Calculated properties

HfF$_{4}$ surface with (-111) orientation, reaction Hf* + 4 F* + 4 Hhfac(g) → Hf vacancy + Hf(hfac)4(g) + 4 HF(g) at a top Hf atom (originally bonded to 6 F), 1.78 nm² cell / HSE06-D3(BJ)//r²SCAN+rVV10 (remark: r2SCAN+rVV10 missed its lab check on which materials etch) / overall reaction energy, normalised to the number of atoms removed 2.27 eV
GaF$_{3}$(01-12) with one added GaF$_{3}$ unit, reaction Ga* + 3 F* + HNMe2(g) → GaF2(NMe2)(g) + HF(g) at the added Ga atom (originally bonded to 6 F), 2.01 nm² cell / RPBE//r²SCAN+rVV10 (remark: r2SCAN+rVV10 missed its lab check on which materials etch) / overall reaction energy, normalised to the number of atoms removed 1.27 eV
amorphous ZrF4, reaction Zr* + 4 F* + 4 Zn(C2H5)2(g) → Zr vacancy + Zr(C2H5)4(g) + 4 ZnF(C2H5)(g) at a top Zr atom (originally bonded to 6 F), 1.39 nm² cell / RPBE//r²SCAN+rVV10 (remark: r2SCAN+rVV10 missed its lab check on which materials etch; one site of one small amorphous model) / overall reaction energy, normalised to the number of atoms removed 6.56 eV
LaCl$_{3}$ (bulk) [P63/m], etch reaction LaCl3(s) + PF3(g) → LaCl3(PF3)(g) / RPBE//r²SCAN+rVV10 (remark: only r2SCAN+rVV10 has a lab check's verdict) / overall reaction energy, normalised to the number of atoms removed 1.40 eV
fluorinated monoclinic HfO$_{2}$(-111) surface at a F coverage of 18.3 nm⁻², reaction Hf* + 4 F* + 4 Sn(acac)2(g) → Hf vacancy + Hf(acac)4(g) + 4 SnF(acac)(g) at a top Hf atom (originally bonded to 6 F; already out on the surface, 6.3 Å from its lattice site), in a rebuilt form of the surface, 1.31 nm² cell / RPBE//r²SCAN+rVV10 (remark: r2SCAN+rVV10 missed its lab check on which materials etch; the surface has many rebuilt forms, and lower ones may exist; the surface is metastable, as it has a lower form) / overall reaction energy, normalised to the number of atoms removed 0.53 eV
Cl-covered monoclinic HfO$_{2}$(-111), 9.2 Cl atoms/nm², reaction Hf* + 4 Cl* + 3 iPrOH(g) → Hf vacancy + HfCl(OiPr)3(g) + 3 HCl(g) at a top Hf atom (originally bonded to 4 O and 3 Cl), 1.31 nm² cell / r²SCAN+rVV10 (remark: this method missed its lab check on which materials etch; includes the strain of a crowded layer; may include a rearrangement of the surface) / overall reaction energy, normalised to the number of atoms removed 2.04 eV